Simulation summary

| Formula | Symmetry | Theory | Volume [Å³ per atom] |
|---|---|---|---|
| Lu2CAt2 | No. 164 | rev-vdW-DF2 | 26.5 |